Computed values

AgAsS$_{2}$ in P2$_{1}$; r2SCAN with spin–orbit coupling; valence spin splitting 28 meV; conduction spin splitting 2 meV; conduction spin splitting coefficient α 0.09 eV Å